Calculated properties

formula; symmetry; case; theory; remark; result; experiment
In3Al2As2Sb3; Imm2; (100) surface, 8.9 Å film; PET-OMat-S (machine-learned potential); -; E_surf 0.4 J/m2; -
rutile CrO2; P42/mnm; (001) surface, 5.8 Å film; PBEsol; -; E_surf 1.4 J/m2; -
Ti2BaAs2O; P4/mmm, No. 123; La atom occupying a Ba lattice site, 1 out of 4; PBE; -; density of states N(E) averaged over approximately E_F ± 0.4 eV 0.625 states/eV per atom; -
orthorhombic yttrium orthoaluminate(100); -; slab thickness = 8.0 Å; revPBE; -; ionization energy 6.1 eV; -
Cu3Rh; Cmmm, No. 65; -; PET-OMat-S (machine-learned potential); -; volume per atom 13 Å³/atom; -
θ-alumina(110); C2/m, No. 12; slab thickness = 8.6 Å; r²SCAN; -; electron affinity χ 2.9 eV; Al2O3 (amorphous): electron affinity = 3 eV
ordered Mg0.5Zn0.5O(11-20); R3m, No. 160; slab thickness = 6.5 Å; PBEsol; -; ionization energy 5.6 eV; -
hexagonal zinc telluride(11-20); P63mc, No. 186; slab thickness = 6.4 Å; LDA; -; ionization energy 5.7 eV; ZnTe (cubic): ionisation energy = 5.76 eV (298 K, photoelectric threshold)
As4Te3Se3; -; sheet; HSE06@PBE; -; calculated band gap 1.6 eV; -
ordered Sn0.5Ge0.5O2; Pmn21, No. 31; neutral Ge vacancy, periodic cell with 24 atoms; mBJ; -; "total magnetic moment per cell 4 μB; maximum local spin moment 0.763 μB"; -
C15 Zn2Zr; -; -; r²SCAN; -; a-axis lattice constant 7.342 Å; a = 7.41 Å (cubic)
NiCdCl4; C2/m, No. 12; -; PBE+U; -; maximum local spin moment 1.705 μB; -
FeNiB2; Amm2; (010) surface, 8.6 Å film; PBEsol; -; work function φ 4.8 eV; -
osbornite (titanium nitride); -; neutral Ti vacancy, 32-atom supercell, Ti-rich conditions; PBEsol; -; energy of formation 3.9 eV; -
MnSe; C2/m; neutral N interstitial, under +2% of biaxial strain in the (11-20) plane, 36-atom cell; LDA; -; "calculated largest spacing between adjacent energy levels near the Fermi level 0.380 eV; calculated HOMO-LUMO gap 0.000 eV"; undoped MnSe (NaCl type, Fm-3m): band gap = 2.5 eV
gadolinium oxyselenide(11-20); P-3m1, No. 164; slab thickness = 7.7 Å; PBEsol; -; electron affinity χ 2.7 eV; -
diamond-cubic germanium(111); -; H-terminated 13.3 Å slab; HSEsol; -; electron affinity χ 4.0 eV; -
gallium niobate(010); Cmmm, No. 65; slab thickness = 10.0 Å; PBEsol; -; calculated band gap 1.7 eV; -
cadmium metastannate; R32, No. 155; Sb atom occupying a Sn lattice site, 1 out of 6; PBE; doubtful: it includes the strain energy of another functional's geometry; substitutional energy 0.8 eV; -
Pb3SeTe2(10-10); P-3m1, No. 164; slab thickness = 7.9 Å; LDA; -; ionization energy 4.9 eV; -
ordered AlP0.2As0.6Sb0.2; P1, No. 1; neutral native Al interstitial, 30-site supercell, all Δμ = 0 relative to the elemental phases; MACE-MPA-0+D3(BJ) (machine-learned potential); -; energy of formation 1.7 eV; -
ordered W0.5Mo0.5S2; Pmma, No. 51; 2D sheet, 3 ML; optB88-vdW; -; cleavage energy E_cl 0.5 J/m2; -
BiCuSCl2; Cmcm, No. 63; neutral antisite Bi on the S sublattice, 30-site supercell, all Δμ = 0 relative to the elemental phases; LDA; -; energy of formation 2.1 eV; -
HfK4CS6(010); Imm2, No. 44; slab thickness = 5.7 Å; HSE06@PBE; -; ionization energy 4.7 eV; -